Within r2SCAN, gallium at the zinc position (site 3 of 3) in monoclinic Zn₃Mo₂O₉ in No. 11 (1 in 6) is found to have a net spin moment of the cell of 1 μB and a largest spin moment on one atom of 0.442 μB.

Within SG4, the (100) surface of Y8RuCu2 in C2/m (8.1 Å film) is found to have a density of states within about 0.2 eV of the Fermi level of 1.096 states/eV per atom.

A neutral sulfur vacancy in rhombohedral Rh₃InPbS₂ in No. 166 (28-atom cell) was studied in HSE06, where its density of states within about 0.4 eV of the Fermi level equals 0.242 states/eV per atom.

Within LDA, zinc at the nickel position in hexagonal ScNi₂Al₃ in No. 194 (1 in 16) is found to have a density of states within about 0.4 eV of the Fermi level of 0.439 states/eV per atom.

Iron at the cobalt position in triclinic Ti₂CoIn in No. 2 (1 in 6) was studied in BEEF-vdW (remark: doubtful: the average over energy may be far from the value at the Fermi level itself, and can even change the other way), where its density of states within about 0.4 eV of the Fermi level equals 0.909 states/eV per atom.

rhombohedral ordered Mn₃Si₀.₅Ge₁.₅ in No. 160 was studied in SCAN+rVV10, where its calculated band gap equals 0.0 eV.

A 2D sheet of monoclinic HfTiSnS₆ in No. 8 (2 layers) was studied in rVV10 (remark: doubtful), where its electron affinity equals 5.9 eV.

Within r2SCAN, a (11-20)-oriented surface of hexagonal Pt₂SnBi in No. 187 (6.4 Å film) is found to have a mean distance to the nearest neighbour of 2.693 Å, a distance between the film's outermost nuclei of 4.534 Å and a shortest distance between two atoms of 2.645 Å.

A neutral Co-on-Ni antisite (site 4 of 5) in Co3Ni5 in Pmm2 (32-atom cell, Co-rich) was studied in r2SCAN, where its formation energy equals -0.1 eV.

Phosphorus at the selenium position (next to 2 Ag, 3 Ca and 1 Y) in monoclinic Ca₂YAgSe₄ in No. 10 (1 in 16) was studied in DD-PBE0 (remark: doubtful: the run may have ended in a false, metastable or unconverged electronic or spin state), where its calculated widest gap near the Fermi level equals 1.152 eV, its net spin moment of the cell equals 0.500 μB and its largest spin moment on one atom equals 0.094 μB.

Within HSE12, a (11-20)-oriented surface of rhombohedral MgSnF₆ in No. 148 (10.6 Å film) is found to have an electron affinity of 3.8 eV.

Within vdW-DF-cx, monoclinic Zn₃STe₂ in No. 9 (remark: doubtful: it includes the strain energy of another functional's geometry) is found to have a formation energy of -0.5 eV per atom.

Within optPBE-vdW, the (100) surface of SrMn2C2 in I4/mmm (5.3 Å film) is found to have a magnetic moment of 0.6 μB per atom.

A 2D sheet of hexagonal NbTe₂ in No. 187 (1 layer) was studied in HSEsol, where its density of states within about 0.2 eV of the Fermi level equals 0.801 states/eV per atom.

trigonal Hf₂TaSe₄Te₂ in No. 156 was studied in MS1, where its density of states within about 0.4 eV of the Fermi level equals 0.317 states/eV per atom.

Within PBEsol+SOC, the (10-10) surface of MgGdAg in P-62m (6.6 Å film) (remark: not the ground state; doubtful: the cell's symmetry or starting geometry may have kept it from a lower structure) is found to have a surface energy of 1.5 J/m².